Simulation summary

When the aqueous cleavage of the Si-Si bond of SiH2(OH)-Si(SiH3)(GeH3)2 (a cluster model of SiGe) by F⁻ (3 further explicit waters, etchant at 1 mol/L, associative path) is calculated with r2SCAN-D4/SMD//B3LYP-D4 (remark: this method missed its lab check; the change with temperature is unreliable), the log10 k (Eyring, per bond, k in s⁻¹, 80 °C, 1 M etchant) is 4.2.

When the aqueous cleavage of the Ti-N bond of Ti(NH2)3-NHTi(NH2)3 (a cluster model of a nitrogen-rich nitride of Ti) by F⁻ (3 extra explicit H2O, [etchant] = 1 M, incoming ligand coordinates to the metal first) is calculated with ωB97M-V/C-PCM//B3LYP-D4 (remark: this method missed its lab check; the change with temperature is unreliable; rough, as its top isn't a saddle; the metal has fewer neighbors than in many solids, so may react far more easily than its film; the metal may hold too few waters; ωB97M-V's barriers on metals are below measured ones; forms with a further bridge, which can be much lower, were left out), the log10 k (Eyring, per bond, k in s⁻¹, 80 °C, 1 M etchant) is 8.1.

We ran r2SCAN-D4/SMD//B3LYP-D4 on H3O⁺-assisted cleavage of the Si–O bond by HF in water for the Si(OH)2F-OSi(OH)3 cluster model of SiO2 (1 M pre-complexed etchant, +3 explicit H2O, associative route) (remark: this method missed its lab check; the change with temperature is unreliable) and found that its log10 of the per-bond transition state theory rate in s⁻¹ at 80 °C with 1 M preformed etchant complex is 5.9.

We ran ωB97M-V/C-PCM//B3LYP-D4 on the aqueous cleavage of the Si-Si bond of SiH2-SiH2 in the ring SiH2(SiH2)5 (a cluster model of amorphous silicon) by OH⁻ (3 further explicit waters, etchant at 1 mol/L, associative path) (remark: this method missed its lab check; the change with temperature is unreliable) and found that its log10 k (Eyring, per bond, k in s⁻¹, 80 °C, 1 M etchant) is 4.5.

When the aqueous cleavage of the Si-N bond of Si(NH2)2F-NH2 (a cluster model of silicon nitride) by HF2⁻ (3 further explicit waters, etchant at 1 mol/L, associative path) is calculated with ωB97M-V/C-PCM//B3LYP-D4 (remark: this method missed its lab check; the change with temperature is unreliable; ωB97M-V's Si-N barriers are far below those from measured etch rates), the log10 k (Eyring, per bond, k in s⁻¹, 80 °C, 1 M etchant) is 3.6.

When the reaction of HF with SiF3–OSi(OSiH3)3 (model compound for SiO2) that cleaves the Si–O linkage in aqueous solution (associative pathway, 3 additional explicit waters, etchant concentration 1 mol/L) is calculated with PBE0-D3(BJ)/SMD//B3LYP-D4 (remark: this method missed its lab check; the change with temperature is unreliable), the log10 k (Eyring, per bond, k in s⁻¹, 80 °C, 1 M etchant) is 6.3.

We ran r2SCAN-D4/SMD//B3LYP-D4 on the aqueous oxidation of the Si-Si bond of SiH2(OH)-SiH3 (a cluster model of silicon) by peracetic acid (3 further explicit waters, etchant at 1 mol/L, multistep oxidation) (remark: this method missed its lab check; the change with temperature is unreliable) and found that its log10 k (Eyring, per bond, k in s⁻¹, 80 °C, 1 M etchant) is 3.3.

When the aqueous cleavage of the Sn-O bond of Sn(CH3)(OH)2-OSn(OH)2CH3 (a cluster model of a tin-oxo resist) by HF2⁻ with NH4⁺ (3 more waters included explicitly, 1 mol dm⁻³ etchant with its components already associated, metal first takes up the new ligand) is calculated with PBE0-D3(BJ)/SMD//B3LYP-D4 (remark: this method missed its lab check; the change with temperature is unreliable; the metal has fewer neighbors than in many solids, so may react far more easily than its film; the metal may hold too few waters; ωB97M-V's barriers on metals are below measured ones; forms with a further bridge, which can be much lower, were left out), the log10 of the per-bond transition state theory rate in s⁻¹ at 80 °C with 1 M preformed etchant complex is 6.9.

We ran r2SCAN-D4/SMD//B3LYP-D4 on the aqueous cleavage of the Si-Ge bond of Si(GeH3)(OH)2-GeH3 (a cluster model of SiGe) by OH⁻ with N(CH3)4⁺ (3 further explicit waters, etchant at 1 mol/L, its parts already together, associative path) (remark: this method missed its lab check; the change with temperature is unreliable; ωB97M-V's barriers for Ge and SiGe are far above those from measured etch rates) and found that its log10 of the per-bond transition state theory rate in s⁻¹ at 80 °C with 1 M preformed etchant complex is 4.8.

We ran PBE0-D3(BJ)/SMD//B3LYP-D4 on the aqueous cleavage of the Ge-Ge bond of GeH(OH)2-GeH3 (a cluster model of germanium) by OH⁻ (3 further explicit waters, etchant at 1 mol/L, associative path) (remark: this method missed its lab check; the change with temperature is unreliable; ωB97M-V's barriers for Ge and SiGe are far above those from measured etch rates) and found that its log10 k (Eyring, per bond, k in s⁻¹, 80 °C, 1 M etchant) is 0.5.

We ran ωB97M-V/C-PCM//B3LYP-D4 on the aqueous-phase reaction of F⁻ with Ge(SiH3)2(OH)-H (SiGe cluster model) that breaks the Ge-H bond (associative pathway, 3 additional explicit waters, etchant concentration 1 mol/L) (remark: this method missed its lab check; the change with temperature is unreliable; ωB97M-V's barriers for Ge and SiGe are far above those from measured etch rates) and found that its log10 k (Eyring, per bond, k in s⁻¹, 80 °C, 1 M etchant) is -8.7.

We ran PBE0-D3(BJ)/SMD//B3LYP-D4 on the breaking of the Si-Ge bond in a cluster model of SiGe, SiF3-GeH3, on reaction with F⁻ in the aqueous phase (associative pathway, 3 additional explicit waters, etchant concentration 1 mol/L) (remark: this method missed its lab check; the change with temperature is unreliable; ωB97M-V's barriers for Ge and SiGe are far above those from measured etch rates) and found that its log10 k (Eyring, per bond, k in s⁻¹, 80 °C, 1 M etchant) is 4.3.

We ran LC-ωPBE-D3(BJ)/SMD//B3LYP-D4 on the aqueous-phase reaction of F⁻ with SiH2(OH)-Si(SiH3)3 (Si cluster model) that breaks the Si-Si bond (associative pathway, 3 additional explicit waters, etchant concentration 1 mol/L) (remark: this method missed its lab check; the change with temperature is unreliable; B3LYP-D4 and ωB97M-V disagree, so the saddle may be misplaced) and found that its log10 k (Eyring, per bond, k in s⁻¹, 80 °C, 1 M etchant) is 2.1.

When the aqueous cleavage of the Si-H bond of Si(OSiH3)3-H (a cluster model of silicon's native oxide) by OH⁻ with N(CH3)4⁺ (1 M pre-complexed etchant, +3 explicit H2O, associative route) is calculated with r2SCAN-D4/SMD//B3LYP-D4 (remark: this method missed its lab check; the change with temperature is unreliable), the log10 of the per-bond transition state theory rate in s⁻¹ at 80 °C with 1 M preformed etchant complex is 4.7.

When aqueous-phase Si–N bond cleavage by H2O in the silicon nitride model cluster Si(NH2)3-N(SiH3)2 (+3 explicit H2O, pure H2O, associative) is calculated with LC-ωPBE-D3(BJ)/SMD//B3LYP-D4 (remark: this method missed its lab check; the change with temperature is unreliable; probably overstates the barrier, as another protonated group would leave first; ωB97M-V's Si-N barriers are far below those from measured etch rates), the decadic logarithm of the Eyring–Polanyi rate per bond in s⁻¹ at 80 °C in neat water is -1.7 and the decadic logarithm of the Eyring–Polanyi rate per bond in s⁻¹ at 160 °C in neat water is 0.5.

We ran LC-ωPBE-D3(BJ)/SMD//B3LYP-D4 on water-induced Si–F scission in SiH3-F under aqueous conditions (+3 explicit H2O, pure H2O, associative) (remark: this method missed its lab check; the change with temperature is unreliable) and found that its decadic logarithm of the Eyring–Polanyi rate per bond in s⁻¹ at 80 °C in neat water is 2.9 and its decadic logarithm of the Eyring–Polanyi rate per bond in s⁻¹ at 160 °C in neat water is 3.4.

We ran PBE0-D3(BJ)/SMD//B3LYP-D4 on HF2⁻-induced silicon–oxygen bond cleavage in SiF3–OB(OH)3⁻ (a molecular model of borosilicate glass) in aqueous medium (associative pathway, 3 additional explicit waters, etchant concentration 1 mol/L) (remark: this method missed its lab check; the change with temperature is unreliable; continuum solvation is poor at so high a charge) and found that its log10 k (Eyring, per bond, k in s⁻¹, 80 °C, 1 M etchant) is 5.5.

We ran PBE0-D3(BJ)/SMD//B3LYP-D4 on the aqueous cleavage of the Si-O bond of Si(CH3)3-OSi(OH)3 (a cluster model of a silylated oxide or low-k film) by water (helped by acetic acid) (3 extra explicit H2O, [etchant] = 1 M, direct route, no adduct) (remark: this method missed its lab check; the change with temperature is unreliable) and found that its log10 k (Eyring, per bond, k in s⁻¹, 80 °C, 1 M etchant) is -2.1.

When the aqueous cleavage of the Si-Si bond of SiH2(OH)-SiH2CH3 (a cluster model of carbon-doped silicon) by HF2⁻ (associative pathway, 3 additional explicit waters, etchant concentration 1 mol/L) is calculated with r2SCAN-D4/SMD//B3LYP-D4 (remark: this method missed its lab check; the change with temperature is unreliable), the log10 k (Eyring, per bond, k in s⁻¹, 80 °C, 1 M etchant) is -1.2.

We ran r2SCAN-D4/SMD//B3LYP-D4 on the aqueous oxidation of the Si-Ge bond of Si(GeH3)(OH)2-GeH3 (a cluster model of SiGe) by H2O2 with HCl (3 further explicit waters, etchant at 1 mol/L, its parts already together, multistep oxidation) (remark: this method missed its lab check; the change with temperature is unreliable; ωB97M-V's barriers for Ge and SiGe are far above those from measured etch rates) and found that its log10 of the per-bond transition state theory rate in s⁻¹ at 80 °C with 1 M preformed etchant complex is 3.7.

When germanium–hydrogen bond cleavage by HF in aqueous media for germanium modeled as a GeH(GeH3)2–H cluster (6 extra explicit H2O, [etchant] = 1 M, direct route, no adduct) is calculated with PBE0-D3(BJ)/SMD//B3LYP-D4 (remark: this method missed its lab check; the change with temperature is unreliable; ωB97M-V's barriers for Ge and SiGe are far above those from measured etch rates), the log10 k (Eyring, per bond, k in s⁻¹, 80 °C, 1 M etchant) is -8.5.

We ran PBE0-D3(BJ)/SMD//B3LYP-D4 on the aqueous cleavage of the Si-O bond of SiF2-O in the ring SiF2O(SiH2O)3 (a cluster model of SiO2) by F⁻ (3 further explicit waters, etchant at 1 mol/L, associative path) (remark: this method missed its lab check; the change with temperature is unreliable) and found that its log10 k (Eyring, per bond, k in s⁻¹, 80 °C, 1 M etchant) is 4.5.

We ran r2SCAN-D4/SMD//B3LYP-D4 on the aqueous cleavage of the Si-C bond of SiF3-CH3 (a cluster model of a low-k organosilicate) by F⁻ (no further explicit waters, etchant at 1 mol/L, associative path) (remark: this method missed its lab check; the change with temperature is unreliable; rough, as its top isn't a saddle; B3LYP-D4 and ωB97M-V disagree, so the saddle may be misplaced; with so few waters the separated reactants lie too high, so the etchant seems too reactive) and found that its log10 k (Eyring, per bond, k in s⁻¹, 80 °C, 1 M etchant) is -22.8.

We ran ωB97M-V/C-PCM//B3LYP-D4 on the aqueous cleavage of the Si-O bond of Si(OSiH3)2(SiH3)-OSiH3 (a cluster model of silicon's native oxide) by OH⁻ (associative pathway, 3 additional explicit waters, etchant concentration 1 mol/L) (remark: this method missed its lab check; the change with temperature is unreliable) and found that its log10 k (Eyring, per bond, k in s⁻¹, 80 °C, 1 M etchant) is 4.4.